{"formula": "chalcopyrite copper indium diselenide", "sg": "No. 122", "case": "(110) slab, 6.1 Å thick layer", "xc": "DFT (PBEsol)", "surface energy [J/m2]": 0.4}
{"formula": "hcp magnesium", "case": "Si_Mg, 6.25% Si doping", "xc": "DFT (PBE)", "density of states within about 0.4 eV of the Fermi level [states/eV per atom]": 0.393}